tungsten monocarbide (space group P-6m2), zirconium diffusing by the vacancy mechanism, on W's site, paired with a vacancy of W; DFT (r2SCAN); QB(Zr, TS) from Bader charge analysis 1.87 e; magnetic moment of Zr at the transition state 0 Bohr magnetons; transition-state relaxation volume 5.3 Å3; minimum Zr-C distance at the transition state 2.23 Å; minimum Zr-W distance at the transition state 2.85 Å
the reaction Ir(MeCp)(chd)* → Ir(cyclo[C(CH2)CHCHCHCH])(chd)* + H* on Ir(211), chd: 1,3-cyclohexadiene; harmonic transition-state theory on r2SCAN+rVV10//rev-vdW-DF2 (remark: the same calculation in rev-vdW-DF2 missed its lab check on barriers; an adsorbate's ring lies on the surface, and has nearly left its metal); log10 of the forward rate constant in s⁻¹ at 200 °C -0.6; log10 of the forward rate constant in s⁻¹ at 300 °C 1.8; log10 of the forward rate constant in s⁻¹ at 400 °C 3.5
gas-phase silylation Ru(Me-amd)2(CO)2 + SiH2Cl2 → Ru(Me-amd)(SiHCl2)(CO)2 + HMe-amd, HMe-amd: N,N'-dimethylacetamidine, Me-amd: N,N'-dimethylacetamidinate; ωB97M-V//ωB97X-D3(BJ); Eckart tunnelling factor κ at 100 °C for the highest TS 1; Eckart tunnelling factor κ at 200 °C for the highest TS 1; Eckart tunnelling factor κ at 300 °C for the highest TS 1; Eckart tunnelling factor κ at 400 °C for the highest TS 1
gallium dangling bond back-bonded to three nitrogen atoms near the interface of SiO2 on polar Al0.25Ga0.75N faces, 0.6 Å into the Al0.25Ga0.75N from interface 1, the metal face, (0001), of Al0.25Ga0.75N against SiO2, total charge 0, reaction: among the atoms of Ga-H + H′2, a step that breaks Ga-H and H-H and forms Ga-O and H-H; r2SCAN+rVV10 (remark: one path at one site in one model; the H2 is bound to the site; the products have a lower arrangement; not checked against measurements); product-state energy referenced to the isolated neutral passivated defect and gaseous H2 0.13 eV